DFT results

At the r2SCAN molecular dynamics level, one impact of a neutral 35 eV Ar atom on free sheet of graphene (incident along the normal, aimed at a point 0.1 Å from the middle of the widest gap between the top atoms, on a line that passes 1.32 Å from C at the top and 1.36 Å from C at the top, slab at 0 K, at the moment of the greatest force on the projectile) (remark: one trajectory, not a mean) shows a force on the projectile of 29.9 eV/Å, a distance from the projectile to the nearest C atom of 1.82 Å, a depth of the projectile (below the host's highest atom, negative above it) of -0.99 Å and a kinetic energy of the projectile of 11.60 eV. At the r2SCAN molecular dynamics level, one impact of a neutral 5 eV H atom on rearranged form of amorphous SiO2 with F (incident along the normal, on a line that passes 0.56 Å from F 1.4 Å below the top and 0.92 Å from Si 2.3 Å below the top, slab at 0 K, at the moment of the greatest force on the projectile) (remark: one trajectory, not a mean; a learned potential made the glass) shows a force on the projectile of 8.9 eV/Å, a distance from the projectile to the nearest F atom of 0.94 Å, a depth of the projectile (below the host's highest atom, negative above it) of 0.79 Å and a kinetic energy of the projectile of 1.13 eV. At the r2SCAN molecular dynamics level, one impact of a neutral 5 eV H atom on bare (111) face of Cu (incident along the normal, on a line that passes 0.71 Å from Cu at the top and 1.90 Å from Cu at the top, slab at 0 K, at the moment of the greatest force on the projectile) (remark: one trajectory, not a mean; leaves out the loss to the electrons, which may be larger) shows a force on the projectile of 23.0 eV/Å, a distance from the projectile to the nearest Cu atom of 1.01 Å and a depth of the projectile (below the host's highest atom, negative above it) of -0.63 Å. At the r2SCAN molecular dynamics level, one impact of a neutral 6.8 eV Xe atom on bare (111) face of Pt (incidence angle 45° from the surface normal, impact parameters 1.84 and 1.91 Å to two top-layer Pt atoms, slab at 0 K, at peak force on the projectile) (remark: one trajectory, not a mean) shows a force on the projectile of 7.3 eV/Å, a distance from the projectile to the nearest Pt atom of 2.29 Å, a depth of the projectile (below the host's highest atom, negative above it) of -1.96 Å and a kinetic energy of the projectile of 4.38 eV. At the r2SCAN molecular dynamics level, one impact of a neutral 15 eV He atom on bare (100) face of W (incident along the normal, on a line that passes 0.81 Å from W at the top and 1.67 Å from W 1.5 Å below the top, slab at 0 K, at the moment of the greatest force on the projectile) (remark: one trajectory, not a mean) shows a force on the projectile of 39.4 eV/Å, a distance from the projectile to the nearest W atom of 1.21 Å, a depth of the projectile (below the host's highest atom, negative above it) of -0.77 Å and a kinetic energy of the projectile of 5.65 eV. According to r2SCAN molecular dynamics, one impact of a neutral 25 eV Ar atom on (2×1)-reconstructed silicon (100) surface with one fluorine atom bonded to each dimer atom (incident along the normal, on a line that passes 1.28 Å from F 1.5 Å above the top and 1.26 Å from Si at the top, slab at 0 K, at the moment of the greatest force on the projectile) (remark: one trajectory, not a mean) has a force on the projectile of 15.0 eV/Å, a distance from the projectile to the nearest F atom of 1.77 Å, a depth of the projectile (below the host's highest atom, negative above it) of -2.42 Å and a kinetic energy of the projectile of 19.00 eV. According to r2SCAN molecular dynamics, one impact of a neutral 35 eV Ar atom on fluorinated monoclinic HfO2(-111), with 18.3 F per nm² (incident along the normal, aimed at a point 0.1 Å from the middle of the widest gap between the top atoms, on a line that passes 1.73 Å from F 1.0 Å above the top and 1.85 Å from F 0.3 Å above the top, slab at 0 K, at the moment of the greatest force on the projectile) (remark: one trajectory, not a mean) has a force on the projectile of 84.8 eV/Å, a distance from the projectile to the nearest Hf atom of 1.53 Å, a depth of the projectile (below the host's highest atom, negative above it) of -0.92 Å and a kinetic energy of the projectile of 4.76 eV. According to r2SCAN molecular dynamics, one impact of a neutral 5 eV F atom on bare (110) face of Mo (at normal incidence, aiming point 0.1 Å from the highest Mo atom, line of incidence 0.10 Å from surface Mo and 1.47 Å from Mo at a depth of 2.1 Å, substrate at 0 K, when the force on the projectile peaks) (remark: one trajectory, not a mean) has a force on the projectile of 48.4 eV/Å, a distance from the projectile to the nearest Mo atom of 1.37 Å and a depth of the projectile (below the host's highest atom, negative above it) of -1.37 Å.